DFT results

At the hybrid DFT (HSE06) level, a neutral missing iodine atom (site 1 of 3) in a sheet of mercuric iodide (simulation box of 24 atoms) (remark: doubtful) shows an E_vac − EF of 4.41 eV.